Calculated properties

Calculations on NbAu [Pmma] (on the lattice of NbPt) with r²SCAN yield a wavenumber of the lowest-lying optical phonon at the Brillouin zone centre (negative if imaginary) of 83.97 cm⁻¹.
Calculations on YZrP2 [P4/mmm] with MACE-MPA-0 (machine-learned potential) yield a Voigt–Reuss–Hill shear modulus of 76.89 GPa, a Young's modulus (Voigt–Reuss–Hill average) of 187.2 GPa, an elastic modulus C11 of 203.0 GPa, an elastic modulus C12 of 99.57 GPa, an elastic modulus C13 of 28.26 GPa and an elastic modulus C33 of 274.1 GPa.
Calculations on RbVCl3 [P63/mmc] (on the lattice of CsVCl3) with MACE-MPA-0 (machine-learned potential) yield a wavenumber of the lowest-lying optical phonon at the Brillouin zone centre (negative if imaginary) of 20.85 cm⁻¹.
Calculations on HfBaAs2O8 [No. 12] with r2SCAN+D3(BJ) (remark: doubtful: it includes the strain energy of another functional's geometry) yield a formation energy from the elements of -2.4 eV atom⁻¹.